First-principles data

According to rev-vdW-DF2, the reaction CH3OH* → CH3* + OH* on Mo(110) precovered with 5.3 Cl per nm² (1.12 nm² cell) (remark: this method missed its lab check on clean surfaces' barriers; a structure isn't fully relaxed; a lower path, on which other bonds change too, may exist) has an activation barrier from the adsorbed reactant of 1.28 eV, an energy of the transition state relative to the gas-phase reactant of 0.61 eV and an energy of the transition state less that on the clean surface, both relative to the gas of 0.42 eV. According to r2SCAN+rVV10//rev-vdW-DF2, the conversion of surface-bound CH3CH2I to surface-bound CH2CH2I and one H adatom on Ir(111) with acac preadsorbed at an areal density of 3.1 nm⁻² (1.61 nm² cell, acac: acetylacetonate) (remark: the same calculation in rev-vdW-DF2 missed its lab check on clean surfaces' barriers; the layer has a lower arrangement that the search missed; the barrier may be too high, as the path starts above the reactants' lowest state; the layer rearranges into a higher form than its reference, and a lower one may exist; the search may have missed a lower arrangement of the layer) has an activation barrier from the adsorbed reactant of 1.22 eV and an energy of the transition state relative to the gas-phase reactant of 0.80 eV.